PBEsol run on InAlO3 in R3c finished: atomic volume = 10.3 Å3/atom